DFT-LDA run on WRuN in P4/nmm, no. 129, neutral N vacancy defect, 24 atoms/cell finished: electronic DOS in a window of about ±0.4 eV centered on the Fermi energy = 0.702 states/eV per atom
GFN1-xTB (tight binding) run on Ge2Si4C in Cm, no. 8, Ga at the Ge position (next to 2 Ge and 2 Si), 8.33% Ga substitution finished: electronic DOS in a window of about ±0.4 eV centered on the Fermi energy = 0.129 states/eV per atom
DFT (PBEsol) run on Pt2GeSi in Pmma, As substituting for Ge, 1 in 8 finished: electronic DOS in a window of about ±0.4 eV centered on the Fermi energy = 0.225 states/eV per atom
DFT (PBEsol) run on Pd2Si in P31m, no. 157, Al at the Si position (site 2 of 2), on 1 of 9 sublattice sites finished: electronic DOS in a window of about ±0.4 eV centered on the Fermi energy = 0.255 states/eV per atom